1. F-terminated m-HfO$_{2}$($\bar{1}$11) (18.3 F nm⁻²), C atom (bonded to 2 H, N and C; C-N 1.48 Å, C-C 1.52 Å) of intact adsorbed Hf(NEtMe)4, at a coverage of 0.76/nm²: PBEsol ΔSCF on r2SCAN+rVV10 geometries (remark: not checked against measurements; the surface is metastable, as it has a lower form; a bond of the surface opens) core-level C 1s binding-energy shift (relative to C bonded to 2 H, N and C in gaseous Hf(NEtMe)4) 1.50 eV
2. (101) face of alpha-cristobalite SiO$_{2}$ carrying 4.9 hydroxyls per square nanometre as single silanols, C atom (in C3H9O3Si; bonded to 3 H and O; one of 3 alike) of the adsorbed product of the step O-H* + SiPh(OMe)3 → O-Si(OMe)3* + C6H6, at a coverage of 0.61/nm²: r2SCAN ΔSCF on r2SCAN+rVV10 geometries (remark: not checked against measurements; the product may have lower forms) core-level C 1s binding-energy shift (relative to C bonded to 3 H and O in gaseous SiPh(OMe)3) 0.29 eV
3. Al$_{2}$O$_{3}$(0001) (α phase, clean surface), C atom (bonded to O and S, and to O of the surface) of intact adsorbed COS, at a coverage of 0.73/nm²: PBEsol ΔSCF on r2SCAN+rVV10 geometries (remark: not checked against measurements; less sure, as electrons probably drifted into a level that the hole pulls down) core-level C 1s binding-energy shift (relative to C bonded to O and S in gaseous COS) -0.90 eV
4. heterostructure of SiO$_{2}$ on 4H-SiC with (1$\bar{1}$00) substrate orientation, C atom (bonded to 4 Si at 1.86 to 1.95 Å; 3.1 Å from the defect's centre; 3.7 Å into the 4H-SiC from the interface) at a C vacancy (charge +2; 5.6 Å into the 4H-SiC from the interface) in a stack: r2SCAN ΔSCF on HSE06 geometries (remark: atoms' shifts narrowly missed their lab check; one small model of the interface) core-level C 1s binding-energy shift (relative to the same atom without the defect) 0.88 eV
5. ($\bar{1}$11)-oriented monoclinic ZrO$_{2}$ after surface hydroxylation (4.5 × 10¹⁴ OH/cm² in bridging sites), C atom (bonded to 3 H and C; C-C 1.53 Å) of intact adsorbed AlEt3, at a coverage of 0.75/nm²: r2SCAN ΔSCF on r2SCAN+rVV10 geometries (remark: not checked against measurements; a bond of the surface opens) core-level C 1s binding-energy shift (relative to C bonded to 3 H and C in gaseous AlEt3) -1.07 eV, initial-state part of the C 1s shift (relative to C bonded to 3 H and C in gaseous AlEt3) 0.12 eV, final-state (screening) part of the C 1s shift (relative to C bonded to 3 H and C in gaseous AlEt3) -1.19 eV